First-principles data

r²SCAN run on Ta3Ir4Cu intermetallic (space group Pmmm, No. 47) finished: density = 18.82 g/cm³, mean distance to the nearest neighbour = 2.717 Å, lattice constant a = 3.734 Å, lattice constant b = 4.026 Å, lattice constant c = 8.072 Å, mean distance from the Ir site to its first shell of neighbours = 2.893 Å
rVV10 run on tantalum ditelluride (TaTe2) (space group R3m, No. 160) finished: lowest optical phonon at the zone centre (negative if imaginary) = 95.26 cm⁻¹
GGA-PBEsol run on CaTi2Pt2 intermetallic (space group I4/mmm, No. 139) finished: volume = 19.7 Å³/atom
GGA-PBEsol run on SrAgZnAl2 intermetallic (space group Imm2, No. 44) finished: resistivity at 300 K = 18.8 μΩ cm
HSE run on Pb3CdSnS5 (lead cadmium tin sulfide) (space group R3m, No. 160), -0.5% uniaxial strain along [0001] finished: calculated band gap = 0.75 eV
PET-OMAD-S (machine-learned potential) run on Al4In2P3Sb3 (space group P3m1, No. 156) finished: shear modulus (Hill average) = 28.24 GPa, Young's modulus (Hill average) = 72.98 GPa, elastic constant C11 = 101.9 GPa, elastic constant C12 = 38.76 GPa, elastic constant C13 = 33.95 GPa, elastic constant C33 = 110.2 GPa
r²SCAN run on InGa2P3 (indium gallium phosphide) (space group Cmc21, No. 36), +2.4% biaxial strain in the (100) plane finished: energy relative to the unstrained cell = 13.41 meV/atom, mean in-plane stress, positive in tension = 3.967 GPa
r²SCAN run on InAlO3 (indium aluminum oxide) (space group R32, No. 155) finished: formation energy = -2.48 eV/atom
r²SCAN run on GeO7SiY2 (space group P21/m, No. 11) finished: mean distance from Si to its 4 nearest neighbours = 1.630 Å, mean distance from Ge to its 4 nearest neighbours = 1.751 Å
r²SCAN run on ordered K2Se0.5Te0.5 (space group R-3m, No. 166) (remark: without LO-TO splitting) finished: highest zone-center phonon = 127 cm-1
SOGGA run on ordered Ba0.5Sr0.5Ta2O6 (space group P2/m, No. 10) finished: elastic Debye temperature = 394.1 K
GGA-PBEsol run on ordered Sr0.8Ca0.2Te (space group I4/mmm, No. 139) finished: volume = 35.1 Å³/atom